We ran HSE06+D3 on HgTeS2 (C2/m) and found that its volume is 25.3 Å3/atom.

When TaVAu₆ (Cmmm) is calculated with SevenNet-0 (machine-learned potential), the ΔEf is -0.04 eV per atom.